| compound | symmetry | theory | remark | ΔE_f [eV/atom] |
|---|---|---|---|---|
| Sr2ZnNAs | P21/m | r2SCAN+SOC | doubtful: it includes the strain energy of another functional's geometry | -1.00 |
| InGaBAs3 | Cm | AM05 | doubtful: it includes the strain energy of another functional's geometry | -0.04 |